When CaZnGa (P63/mmc, #194) is calculated with DFT (r2SCAN), the theoretical electronic band gap is 0.00 eV.
When Sc2Te3 (C2/c) is calculated with hybrid DFT (HSE06), the theoretical Eg (direct) is 0.92 eV, the theoretical band gap including spin-orbit coupling is 0.19 eV and the theoretical spin-orbit-corrected direct band-gap energy is 0.89 eV.
We ran r²SCAN+U on NiMn(PO4)2 (R3, #146) and found that its mean atomic volume is 11.4 Å³/atom.
We ran DFT (r2SCAN) on Nb2Ru5Si (Pbam) and found that its σ_abs/V for a small spherical nanoparticle in water at λ = 400–700 nm is 6.0 μm²/μm³ and its σ_abs/V for a small spherical nanoparticle in water at λ = 700–1350 nm is 3.4 μm²/μm³.